{"formula": "W2STe3", "sg": "P-3m1", "case": "Nb substituting for W (next to 6 Te), 25% Nb", "xc": "LDA+SOC", "remark": "doubtful", "net spin magnetic moment per cell [μB]": 0.449, "largest atomic spin magnetic moment [μB]": 0.038}
{"formula": "LuH2O2Cl", "sg": "Pnma", "case": "N substituting for O (site 2 of 2), 12.5% N", "xc": "r2SCAN", "net spin magnetic moment per cell [μB]": 1}